nickel(II) orthosilicate spinel, at 20 gigapascals / revM06 / magnetization M: 0.6 μB/atom
MnRu2Sb [Fm-3m] / r²SCAN / magnetization M: 1.0 μB/atom
MgMn4S3Se2 [R3m] / r²SCAN (remark: not the ground state) / magnetization M: 2.0 μB/atom
Fe-Ir-Al compound FeIr2Al4 [I4/mmm], same cell size and shape as FeCo2Al4 / r²SCAN / magnetization M: 0.0 μB/atom
CaCuFeGe2 (calcium copper iron germanide) [I-4m2], +2.4% (001) biaxial strain, out-of-plane dimension fixed / MN15-L (remark: not the ground state) / magnetization M: 0.6 μB/atom
Nb-Mo-Co compound Nb2Mo5Co [Pmmm] / r²SCAN / magnetization M: 0.2 μB/atom
Co-Cu-Al compound Co2Cu3Al3 [Pmmm] / DFT-LDA / magnetization M: 0.0 μB/atom
CrTaF6 [I4/mmm] / GGA-PBEsol (remark: doubtful) / magnetization M: 0.6 μB/atom
LaFe2AlO6 [P4/mmm] / GGA-PBEsol / magnetization M: 0.5 μB/atom
TiVCr2N4 (titanium vanadium chromium nitride) [Pmmm], at 2 gigapascals / LAK / magnetization M: 0.7 μB/atom
WRe2S4Se2 [P-6m2] / HSEsol (remark: doubtful: a missing or small moment may come from starting with too little spin, or none) / magnetization M: 0.0 μB/atom
LaMn2In2B [P4/mmm] / r²SCAN / magnetization M: 0.9 μB/atom
PtCo3Ni [R3m] / DFT-LDA / magnetization M: 1.2 μB/atom
YMnSb2 (yttrium manganese antimonide) [P4/nmm] / AM05 / magnetization M: 0.0 μB/atom
nickel germanate (Ni2GeO4) [Fd-3m], +1.5% strain applied along the [110] axis / vdW-DF2 / magnetization M: 0.6 μB/atom
Ni-Au compound Ni5Au [P4/mmm] / r²SCAN / magnetization M: 0.6 μB/atom
Pt-Fe-Pd-Ni compound Pt3FePdNi3 [P4mm] / GGA-PBEsol / magnetization M: 0.8 μB/atom
HfV2SnS8 [P2/m], spins alternating (001) planes / SCAN+rVV10 / magnetization M: 0.0 μB/atom
triiron nitride (Fe3N) [P6322], parallel spin alignment / AM05 / magnetization M: 1.4 μB/atom; vs observed: Fe3N (ε, P6322): saturation moment per atom = 1.5 μB
CrSCl [Pmmn] / HSEsol / magnetization M: 1.0 μB/atom
MnFe2Pt2Pd5 [P4mm] / DFT-LDA / magnetization M: 1.2 μB/atom
Cr2TiTaN4 (chromium titanium tantalum nitride) [Cm] / GGA-PBEsol / magnetization M: 0.0 μB/atom
TaFeAs (tantalum iron arsenide) [P-62m] / r²SCAN (remark: doubtful: it relaxed to a cell whose proportions differ from the given one's by over 8%) / magnetization M: 0.8 μB/atom
Ti-Co-Cu compound Ti2CoCu [I4/mmm] / r²SCAN / magnetization M: 0.3 μB/atom